* monoclinic HfO$_{2}$, W$_\text{Hf}$–S$_\text{O}$, in its lowest form at each charge: DFT-HSE06 (remark: the supercell may bias an open shell's anisotropy; not checked against measurements) lowest eigenvalue of the elastic dipole tensor in charge state 0 (positive for lattice expansion) -6.5 eV, P$_{2}$ (q = 0), elastic dipole tensor eigenvalue with P$_{1}$ ≤ P$_{2}$ ≤ P$_{3}$ (positive for expansion) 3.4 eV, highest principal component of the elastic dipole tensor, P$_{max}$ (charge state 0, positive for expansion of the host) 18.4 eV